First-principles data

With r2SCAN+rVV10, we obtain for CaAu₂GeSe₄ (space group I222, No. 23) an average Bader volume per Ca atom of 15.5 Å^3, an average Bader volume per Au atom of 27.4 Å^3, an average Bader volume per Ge atom of 15.2 Å^3 and an average Bader volume per Se atom of 30.1 Å^3.
Calculations on BaAu₄Al₄ (space group I4/m, No. 87) with r2SCAN yield a size of the Al NMR quadrupolar coupling C_Q of 4.76 MHz and a highest Al NQR frequency of 1.29 MHz.
With r2SCAN, we obtain for Sr₄MgSb₃O₁₂ (space group Im3̄m, No. 229) a mean atomic volume of 13.3 Å^3/atom.
With r2SCAN+rVV10, we obtain for Rb₄PaNp₃Te₈ (space group R3̄m, No. 166) a Pa 6d contribution to N(E_F) in states per eV per Pa atom of 0.39, a Pa 5f contribution to N(E_F) in states per eV per Pa atom of 1.68, a Np 6d contribution to N(E_F) in states per eV per Np atom of 0.33, a Np 5f contribution to N(E_F) in states per eV per Np atom of 0.079, a Te 5s contribution to N(E_F) in states per eV per Te atom of 0.002 and a Te 5p contribution to N(E_F) in states per eV per Te atom of 0.030.